Computed values

Within HSE06 hybrid DFT, NaYCd<sub>2</sub>O<sub>4</sub> (I4/mmm) is found to have a computed band gap of 1.96 eV.

Within r2SCAN+U+rVV10, Cu<sub>2</sub>NpI<sub>6</sub> (C2/m) is found to have a net magnetic moment of 0.34 μB/atom.